Si0.5Ge0.5(100) (2×1), H-capped on every dimer atom, with 1.6 nm⁻² of extra O added, recoil ejection of SiH from the surface, E_recoil = 11.69 eV applied to SiH as a whole, directed along the outward surface normal, 2 Si-Ge and 1 Si-O surface bonds, Si 1.36 Å below the topmost atom, 1.22 nm² cell, 0 K, single trajectory
functional: r²SCAN molecular dynamics
atomic-sphere magnetic moment of the SiH group at t = 6.11 fs: 0.00 μ_B
atomic-sphere magnetic moment of the SiH group at t = 12.92 fs: 0.00 μ_B
atomic-sphere magnetic moment of the SiH group at t = 19.96 fs: 0.18 μ_B
atomic-sphere magnetic moment of the SiH group at t = 30.08 fs: 0.08 μ_B
atomic-sphere magnetic moment of the SiH group at t = 42.14 fs: 0.11 μ_B
atomic-sphere magnetic moment of the SiH group at t = 56.86 fs: 0.18 μ_B